Within DFT (LDA), the Ni$_{2}$GeSi(001) surface (P2$_{1}$, No. 4) (9.1 Å slab) is found to have a mean density of states in a window of roughly ±0.2 eV centred on E$_{F}$ of 0.300 states/eV per atom.

Within DFT-PBEsol, the MnCo$_{2}$(0001) surface (P$\bar{3}$m1, No. 164) (17.8 Å slab) (remark: doubtful) is found to have a mean density of states in a window of roughly ±0.2 eV centred on E$_{F}$ of 1.612 states/eV per atom.

A (10-10) film of PtPb (about 11 Å thick, with Sb for the outermost Pb) was studied in DFT-PBE (remark: doubtful: the k-mesh, or the interpolation on it, may be too coarse), where its mean density of states in a window of roughly ±0.2 eV centred on E$_{F}$ equals 0.525 states/eV per atom.

Within DFT-PBE, the TaCrC$_{2}$(11$\bar{2}$0) surface (P$\bar{6}$m2, No. 187) (5.4 Å slab) (remark: doubtful) is found to have a mean density of states in a window of roughly ±0.2 eV centred on E$_{F}$ of 0.696 states/eV per atom.